Calculations on the (110) zinc blende gadolinium(II) oxide surface (7.6 Å slab) with r2SCAN (remark: not the ground state) yield a maximum local spin moment of 6.832 μB.
Calculations on Hf2TiVO8 (Cm, no. 8) with PBE yield a maximum local spin moment of 0.943 μB.
With PBE, we obtain for the (110) surface of CoRu (P4/mmm) (3.6 Å film) (remark: doubtful) a maximum local spin moment of 1.187 μB.
Calculations on Bi2ScFeO6 (R3, no. 146) with LDA yield a maximum local spin moment of 4.075 μB.